Simulation summary

1. Zn₂SnGeN₄ [No. 115], temperature: 300, grain: 20: Boltzmann equation in PET-MAD, on a structure that the potential relaxed and DFT didn't orientationally averaged lattice thermal conductivity κ_lat with grain-boundary scattering (d = 20 nm, T = 300 K, ML potential, BTE) 9.58 W m⁻¹ K⁻¹